Calculated properties

At the DD-r2SCAN level, a defect pair of an Y atom occupying a Zr lattice site and an Y atom occupying a Zr lattice site in zircon (ZrSiO₄) (ground-state structure at each charge state q) (remark: the pair may not be bound; not checked against measurements) shows a lowest principal value of the defect elastic dipole, q = -2, Fermi energy at the valence-band maximum (expansion positive) of 24.9 eV, an intermediate principal double-force moment of the defect (elastic dipole, positive = expansive), charge -2, Fermi level at the top of the valence band of 25.0 eV and a most positive principal value of the elastic dipole tensor for charge state -2, Fermi level pinned at the VBM (positive for an expansive defect) of 28.9 eV.
According to HSE06+rVV10 on r2SCAN+rVV10 geometries, Re single atom + V_S(top) in free-standing 1T-TiS₂ monolayer (remark: not checked against measurements) has a barrier to cross the sheet from its most stable binding site of 1.63 eV.
At the ωB97M-V//ωB97X-D3(BJ) level, the metathesis reaction Ta(CH₃O)₅ + Al(CH₃)₃ → Ta(CH₃O)₄(CH₃) + Al(CH₃O)(CH₃)₂ in the gas phase (remark: not checked against measurements) shows a ΔH_r(T = 298 K) of -1.9 kJ/mol, a Gibbs free energy change for the reaction at 100 °C and 1 bar of -5.2 kJ/mol, a Gibbs free energy change for the reaction at 200 °C and 1 bar of -6.4 kJ/mol, a Gibbs free energy change for the reaction at 300 °C and 1 bar of -7.8 kJ/mol and a Gibbs free energy change for the reaction at 400 °C and 1 bar of -9.2 kJ/mol.
At the HISS level, a near-interface H interstitial at HfO₂ on GaN(0001) (N-face (0001̄) GaN against HfO₂, interface 2, 5.1 Å into the GaN, neighbours 1 N (charge +1) or 3 Ga (charge -1)) (remark: one site in one model; shallow levels aren't counted) shows a stable charge state at the VBM of GaN of 1 e and a charge state with the lowest formation energy for E_F at the CBM of GaN of -1 e.
At the DFT-HSE06 level, Nb on Zr's site next to Sr on Zr's site in monoclinic ZrO2 (space group P21/c) (in its lowest form at each charge) (remark: the pair may not be bound; the supercell may bias an open shell's anisotropy; not checked against measurements) shows a lowest principal value of the defect elastic dipole, q = -3, Fermi energy at the valence-band maximum (expansion positive) of 9.9 eV, an intermediate principal double-force moment of the defect (elastic dipole, positive = expansive), charge -3, Fermi level at the top of the valence band of 18.7 eV and a most positive principal value of the elastic dipole tensor for charge state -3, Fermi level pinned at the VBM (positive for an expansive defect) of 28.8 eV.
At the DFT-HSE06 level, a defect pair of a Cl atom occupying a C lattice site and a vanadium atom occupying a Si lattice site in 4H-SiC (space group P6₃mc, No. 186) (4H polytype, charge 0, spin 1, on the quasi-cubic site of C and the quasi-cubic site of Si, about Cs symmetry, nucleus: V with 4 C at 1.98 to 2.46 Å and 1 Cl at 2.35 Å, part of the defect and with the most spin) (remark: not checked against measurements) shows a ⁵¹V quadrupolar coupling constant of -3.95 MHz and a quadrupole asymmetry parameter of 0.05.
According to rev-vdW-DF2, the CHCO* fragmentation step giving CH* + CO* on a RuAl(110) slab with an Al/Ru mixed termination has a d(C–C) at the saddle point for the bond being cleaved of 1.70 angstrom, a magnitude of the TS imaginary frequency with the slab atoms held fixed of 505 cm-1, a net adsorbate charge at the transition state from Bader analysis of -0.94 e and a zero-point energy correction to the forward activation energy of -0.05 eV.
At the RPBE on rescaled PBEsol geometries level, the B step (close-packed, with a triangular microfacet) on the (111) surface of Ni (space group Fm-3m) (unreconstructed, one layer high) (remark: the same calculation in r2SCAN+rVV10 missed its lab check) shows a formation energy per unit step length extrapolated to the non-interacting step limit from terrace widths between 4.9 and 13.4 Å of 130.5 meV/Å.
According to DFT-r2SCAN, the 13 O atoms (those within 4 Å of the defect) at an O vacancy holding one H (charge +1; as H on metal; the missing O was bonded to 1 In and 3 Zn; nearest metals In at 1.8 Å, Zn at 2.1 Å, Zn at 2.3 Å, Zn at 3.1 Å and Zn at 3.3 Å) in amorphous In-Zn-O with In:Zn = 1:1 (remark: not checked against measurements; a learned potential made the glass; includes a lasting rearrangement of the glass; without the cell's charged background, about 0.2 eV higher per unit of positive charge) has a mean initial-state ΔE_B(O 1s) relative to the same atoms with no defect of 0.11 eV.
According to RPBE//rev-vdW-DF2, CH₃C(CH₃)NCHCH adsorbate on NiAl(100), Al-terminated (remark: the same calculation in rev-vdW-DF2 missed its lab check) has an E_form (ref. CH₄(g), NH₃(g), H₂(g)) of 5.02 eV.
According to rev-vdW-DF2, a single Ir atom adsorbed on clean InP(110) (including reactions with the surface) (remark: the same calculation in r2SCAN+rVV10 missed its lab check; it reacts with the surface, and a lower structure may well be missing) has an adatom adsorption energy vs. free atom, sign chosen so that positive means bound of 6.85 eV.
At the r2SCAN+rVV10 + harmonic transition-state theory on rescaled r2SCAN geometries and vibrations level, Cl migration by the interstitial mechanism in Nb (space group Im-3m) (remark: not checked against measurements) shows a log10 diffusivity (m²/s, T = 100 °C) of -21.3, a log10 diffusivity (m²/s, T = 400 °C) of -14.9, a log10 diffusivity (m²/s, T = 800 °C) of -11.9, an Arrhenius activation energy E_a of diffusion at 400 °C of 1.08 eV and a log₁₀[D₀/(m² s⁻¹)] at 400 °C of -6.8.
At the r2SCAN + Landauer transport level, the O-doped Σ17(530)[001] symmetric tilt grain boundary in bcc W (solute in interstitial positions, 1.14 per nm² of boundary area) (remark: this method missed its lab check on pure metals' clean boundaries; the solute changed the boundary's structure; may not be converged) shows a ΔRA relative to the clean boundary of -0.080 fΩ m², an ASR (area-specific resistance) of 1.46 fΩ m², a mean reflection coefficient for electrons of 55.1 % and an areal Landauer conductance of 0.3769 ×10¹⁵ S/m².
At the rev-vdW-DF2 level, an ordered monolayer of the alcohol C10H5F17O (R-OH → RO* + ½ H2, R = 1H,1H,2H,2H-perfluorodecyl) on bare Ru(0001) surface (3.17 molecules/nm², 2 per cell) shows a N_gauche in the tails of 0 per cell, a mean number of surface anchoring bonds of 3 per molecule and a mean bond length between adsorbate O and surface Ru of 2.16 angstrom.
According to PBEsol on HSE06 geometries, a defect pair of a substitutional Se dopant and H at an interstitial site in Si (charge 0, spin 1/2, about C3v symmetry, nucleus: Si with 4 Si at 2.35 to 2.36 Å, 3.76 Å from the atom with the most spin, mean of 6 alike) (remark: the cell is far too small for this state) has a ∫(ρ↑ − ρ↓) dV over the atom's Voronoi cell of 0.014 electrons.
At the DFT-r2SCAN level, an In atom (bonded to 5 O; 3.81 Å from the defect) at interstitial H (charge +1; as a hydroxyl; nearest metals Ga at 2.3 Å, Zn at 2.5 Å, In at 2.6 Å, Ga at 3.0 Å and In at 3.2 Å) in amorphous mixed oxide of indium, gallium and zinc in the atomic proportions 2:3:1 (remark: such values missed their lab check, which had only other elements; a learned potential made the glass) shows a ¹¹⁵In NMR quadrupolar coupling parameter C_Q of 299 MHz and a η (EFG) of 0.63.
At the transition-state theory on RPBE//r2SCAN+rVV10 level, the ligand transfer F* + SiCl3(CH3) → Cl* + SiFCl2(CH3), which hands Cl to a top In atom (originally bonded to 6 F) on InF₃(011̄2) surface (1.17 nm² surface cell) (remark: r2SCAN+rVV10 missed its lab check on barriers) shows a lg(r/s⁻¹) per free surface site at 150 °C, starting from the gas at a pressure of 1 Torr of -9.5, a lg(r/s⁻¹) per free surface site at 250 °C, starting from the gas at a pressure of 1 Torr of -7.5 and a lg(r/s⁻¹) per free surface site at 350 °C, starting from the gas at a pressure of 1 Torr of -6.1.
According to PBEsol ΔSCF on HSE06 geometries, a Si atom (bonded to 1 H at 1.80 Å and 4 C at 1.89 to 1.93 Å; bonded to the added H; 5.3 Å into the 4H-SiC from the interface) at interstitial H (charge -1; 6.8 Å into the 4H-SiC from the interface) in a stack of nitrided SiO₂/4H-SiC(112̄0) (remark: atoms' shifts narrowly missed their lab check; one small model of the interface; the frozen core made Si's shifts 12% too large in test molecules) has a defect-induced shift in the Si 2p binding energy of the same atom of -0.52 eV, a contribution of initial-state effects to the silicon 2p XPS shift compared with the same atom without the defect of -0.47 eV and a Si 2p ΔBE, final-state part (with defect minus without, same atom) of -0.05 eV.
At the r2SCAN+rVV10//rev-vdW-DF2 level, C adatoms on Al-terminated D023-ZrAl₃(110) (surface cell area 1.47 nm²) (remark: not checked against measurements; the surface itself rearranges; lies above a mixture of thinner and denser layers in rev-vdW-DF2) shows an integral formation energy per adsorbate at 4.1 nm⁻², CH₄(g)/H₂(g) references of 2.38 eV and an integral formation energy per adsorbate at 6.1 nm⁻², CH₄(g)/H₂(g) references of 2.13 eV.
According to HSE06-D3(BJ), the band of the O-H stretch of OH bonded to Al (one mode per cell) at the reacting site after the step O-H* + HfCl4 → O-HfCl3* + HCl on AlN(10-10), with one OH on each top Al and one H on each top N (0.9 nm² cell) (remark: not checked against measurements; this method's intensities are noisy here, and weak ones by twofold or more; the product may have lower forms) has an IR intensity per cell with the field normal to the surface of 42 km/mol.
At the r2SCAN+rVV10 level, the Mg_n cluster (n = 2) on silylated α-cristobalite SiO₂(101) (OSiMe3 coverage 2.4 nm⁻², OH coverage 2.4 nm⁻²) (most stable of the structures adsorbed flat) shows a shortest Mg-Mg internuclear distance in the cluster of 3.45 angstrom, a closest contact with a surface H atom of 3.25 angstrom, a cluster net charge from Bader analysis of 0.12 e, a net spin magnetization of the cluster by Hirshfeld partitioning of 0.0 Bohr magnetons and a cluster–substrate binding energy excluding the relaxation of the detached cluster (positive = bound) of 0.24 eV.
At the r2SCAN on HSE06 geometries level, Be on Ga's site next to Mg on Ga's site in wurtzite GaN (space group P63mc) (charge -1, spin 1/2, about C1 symmetry, nucleus: Mg with 4 N at 2.01 to 2.21 Å, part of the defect, 2.21 Å from the atom with the most spin) (remark: the isotropic part lacks core polarization) shows an A_iso(²⁵Mg) of 3.71 MHz and a ²⁵Mg axial hyperfine parameter b (A∥ = a + 2b) of -1.76 MHz.
At the optB88-vdW on rev-vdW-DF2 geometries level, an ordered monolayer of the aminosilane C8H21NSi (O-H* + R-SiMe2(NMe2) → O-SiMe2R* + HNMe2, R = butyl) on hydroxylated (001) surface of monoclinic HfO₂, with 7.6 bridging OH per square nanometre (2.53 molecules/nm², 2 per cell) (remark: not checked against measurements) shows an energy change per molecule on reaction of the gas with the uncoated surface (negative if energy is released) of -1.22 eV.
According to LAK ΔSCF on r2SCAN geometries, an O atom (neighbours Ga at 1.90 Å (which has 5 O), In at 2.01 Å (4 O), In at 2.03 Å (5 O); 2.67 Å from the defect) at an O vacancy (charge 0; the missing O was bonded to 4 In; nearest metals In at 1.9 Å, In at 2.3 Å, In at 2.6 Å, In at 2.6 Å and In at 2.8 Å) in amorphous mixed oxide of indium, gallium and zinc in the atomic proportions 3:1:1 (remark: not checked against measurements; a learned potential made the glass; it may ionize in a larger cell) has an O 1s core-level binding energy shift relative to the O average in the defect-free film of -0.16 eV.
At the DFT-r2SCAN level, interstitial Cl in amorphous In-Ga-Zn oxide (In:Ga:Zn = 1:1:4) (at a site where it rests at charge -1 as a chloride ion, with Cl bonded to Zn at 2.32 Å, Zn at 2.67 Å, Fermi level at the conduction band minimum, against ½Cl2) (remark: a learned potential made the glass; not checked against measurements; one site in one model) shows a formation energy at charge -1 of -1.50 eV.
According to r2SCAN ΔSCF on HSE06 geometries, an O atom (bonded to 2 Si at 1.63 to 1.64 Å with an angle of 126°; 2.7 Å from the defect's centre; 1.1 Å into the amorphous SiO2 from the interface) at an O vacancy with added N (charge -1; 1.7 Å into the amorphous SiO2 from the interface) in a stack of model 2 of the amorphous SiO₂/amorphous InGaZnO₄ heterostructure (remark: atoms' shifts narrowly missed their lab check; one small model of the interface) has a defect-induced shift in the O 1s binding energy of the same atom of -0.57 eV.
According to optB88-vdW//rev-vdW-DF2, the reaction Ti(N(CH3)2)2Cl2* → Ti(CH3NCH2)(N(CH3)2)Cl2* + H* on Al-terminated γ-TiAl(110) precovered with 3.7 CH3CH(CH2)CH3 per nm² (surface cell area 1.37 nm²) (remark: the same calculation in rev-vdW-DF2 missed its lab check on clean surfaces' barriers; the barrier may be too high, as the path starts above the reactants' lowest state; the surface itself rearranges; the layer rearranges into a higher form than its reference, and a lower one may exist; may include a further rebuilding of the surface) has an E_a,app (from the gas-phase reactant) of 1.17 eV.
According to HSE06 on r2SCAN+rVV10 geometries, Pca21 HfO₂ with Se replacing 3.12% of the anions (Hf₃₂O₆₂Se₂ cell relaxed to zero stress, P reversal in 32 f.u., lowest-energy path obtained with no constraints imposed) (remark: not checked against measurements; the path passes a structure below both polar states) has a ferroelectric switching barrier of 30.6 meV per formula unit.
At the r2SCAN+rVV10 level, the reaction N-SiH(NMe2)2* + NH3 + NH3 → N-SiH(NH2)(NMe2)* + HNMe2 + NH3 (co-reactant's ligand exchange; following N-H* + SiH(NMe2)3 → N-SiH(NMe2)2* + HNMe2; the grafted Si is bonded to one NH of the surface) on (0001)-oriented beta-Si₃N₄ with surface concentrations of 6.0 NH₂/nm2 and 6.0 NH/nm2 (1.50 nm² supercell) (remark: not checked against measurements) shows a co-adsorption energy of both molecules before reaction, negative if bound of -0.72 eV, a reaction energy after byproduct desorption, relative to the separated reactants of 0.26 eV, a net energy change from isolated reactants to isolated products at the most favorable site examined of 0.08 eV, a ΔE_rxn from separated reactants to products still adsorbed on the surface of -0.50 eV and a desorption energy of both products into the gas phase of 0.76 eV.
According to r2SCAN+rVV10//rev-vdW-DF2, the reaction TiI4(g) + 7/3 SiH3CH3(g) → TiSi(s) + 4/3 SiI3CH3(g) + 3 H2(g) + CH4(g) (remark: this method missed its lab check, putting depositions too far uphill) has a ΔE_elec of reaction of -0.38 eV, a Gibbs reaction energy at 200 °C, all gases at 1 bar each of -1.23 eV, a Gibbs reaction energy at 300 °C, all gases at 1 bar each of -1.39 eV and a Gibbs reaction energy at 400 °C, all gases at 1 bar each of -1.56 eV.
According to r2SCAN molecular dynamics, the recoil ejection of O from the surface of bare MgO(100) (kick 50° from the outward normal at a random open azimuth to the O atom, which has 5 O-Mg bonds to the surface and is outermost, 1.41 nm² cell at 0 K) (remark: not checked against measurements; it probably has to squeeze past another atom; from the kinematics of one elastic head-on hit from behind, so not a sputtering threshold) has a lowest helium ion kinetic energy that can impart the threshold recoil of 20.7 eV, a lowest neon ion kinetic energy that can impart the threshold recoil of 13.4 eV, a lowest argon ion kinetic energy that can impart the threshold recoil of 16.2 eV, a lowest krypton ion kinetic energy that can impart the threshold recoil of 24.6 eV, a lowest xenon ion kinetic energy that can impart the threshold recoil of 34.2 eV and a minimum incident electron energy to transfer the threshold recoil energy of 88.8 keV.
At the ωB97X-D3(BJ) level, the transition state of the gas-phase protolysis Hf(CH3O)(OH)3 + H2O → Hf(OH)4 + CH3OH (singlet path) shows a breaking hafnium–oxygen bond distance of 2.17 angstrom, a MBO of the breaking Hf–O bond of 0.54, a breaking hydrogen–oxygen bond distance of 1.26 angstrom, a MBO of the breaking H–O bond of 0.44, an incipient Hf–O bond distance of 2.20 angstrom and a Hf–O Mayer bond order (forming bond) of 0.57.